First-principles data

InGaZnO4 with an amorphous structure, In atom (bonded to 6 O; 3.71 Å from the defect) at an O vacancy holding one H (charge +1; as H on metal; the missing O was bonded to 1 In, 1 Ga and 2 Zn; nearest metals Ga at 2.0 Å, Zn at 2.2 Å, Zn at 2.4 Å, In at 3.0 Å and Ga at 3.1 Å); DFT-r2SCAN (remark: not checked against measurements; a learned potential made the glass; without the cell's charged background, about 0.2 eV higher per unit of positive charge; with the core hole its sign may differ); In 1s binding energy shift without final-state effects, relative to the In average in the defect-free film -0.33 eV; In 1s BE shift (initial state only, same atom, defective minus pristine) -0.03 eV